| Compound | Space group | Method | Remark | Formation energy [eV/atom] |
|---|---|---|---|---|
| Ba2 Ca1 S4 Sr1 | Imma | PET-OMat-S+D3(BJ) (machine-learned potential) | - | -2.23 |
| C3 Lu1 N6 Y1 | Cm | PET-OMAD-S (machine-learned potential) | - | -0.73 |
| C$_7$H$_6$N$_4$O | P$\bar{1}$ | LDA | doubtful: it includes the strain energy of another functional's geometry | -0.01 |
| S4 Te1 Tl2 | C2/m | r²SCAN+D4 | - | -0.13 |
| Au1 Ca2 P1 | R3m | r²SCAN+D4 | - | -0.96 |
| Al2 Fe1 Hf2 Ir2 Mn1 | P$\bar{4}$m2 | rVV10 | - | -0.65 |
| Be1 Cd2 S1 Se2 | Cm | optB86b-vdW | doubtful: it includes the strain energy of another functional's geometry | -0.69 |
| Pt1 S6 Sn1 Zr1 | P3m1 | RPA@r²SCAN | - | -0.97 |
| VSn4Te10 | P-3m1 | rVV10 | - | -0.10 |
| Si8 Ta5 Zr3 | Pm | HSE06 | doubtful: it includes the strain energy of another functional's geometry | -0.67 |
| Al4NPSb2 | R3m | revTPSS | doubtful: it includes the strain energy of another functional's geometry | -0.11 |
| C3 Fe6 N2 | R$\bar{3}$m | HSE06 | doubtful: a missing or small moment may come from starting with too little spin, or none | 1.08 |
| Ba1 Ga2 Hg1 Zn1 | Imm2 | r²SCAN+SOC | - | -0.42 |
| Ga2Al3InN6 | P1 | PBEsol | - | -0.93 |
| Cs2 I6 Mo1 | P$\bar{3}$m1 | SOGGA11 | doubtful: it includes the strain energy of another functional's geometry | -0.38 |
| Pt1 S6 Zr2 | P$\bar{3}$m1 | MACE-MPA-0 (machine-learned potential) | doubtful: it includes the strain energy of another functional's geometry | -1.11 |
| Cd6 S4 Se1 Te1 | Cm | LDA | doubtful: it includes the strain energy of another functional's geometry | -0.56 |
| MgZr3Ir2NiIn2 | Amm2 | PBEsol | - | -0.58 |
| As1 In3 Sb2 | Cm | HSE06 | doubtful: it includes the strain energy of another functional's geometry | 0.00 |
| Al5 Au1 Mn4 | P4/mmm | PET-OMat-S (machine-learned potential) | - | -0.30 |
| S4 Se2 W2 Zr1 | P$\bar{3}$m1 | rMS-RPBEl | doubtful: it includes the strain energy of another functional's geometry | -0.59 |
| Al4 Ru5 Ti3 | Pmm2 | MACE-MPA-0 (machine-learned potential) | - | -0.63 |
| Bi1 Cl6 Cs1 | R$\bar{3}$m | PBEsol | - | -0.97 |
| Mg2ZnO3 | P-3m1 | AM05 | doubtful: it includes the strain energy of another functional's geometry | -2.18 |
| Ca6 Cl6 O2 S1 | P$\bar{3}$1m | LDA | doubtful: it includes the strain energy of another functional's geometry | -2.65 |
| FeNi4In5 | P4/mmm | TM | doubtful: it includes the strain energy of another functional's geometry | -0.10 |
| F6 K2 N1 Na1 | Fm$\bar{3}$m | HSE06 | - | -1.48 |
| Ce1 Cu1 Hf2 N4 | Cmcm | PET-OMat-S (machine-learned potential) | - | -1.40 |
| Ba2 N2 Zn1 | I4/mmm | PET-OMAD-S (machine-learned potential) | - | -0.52 |
| Al1 Ni1 Sn1 | I4mm | PBEsol | - | -0.13 |
| SrCa5Ir2O12 | P1 | r2SCAN | - | -2.35 |
| Co2 Ge2 Ni1 Ru1 | P3m1 | r2SCAN | doubtful | -0.02 |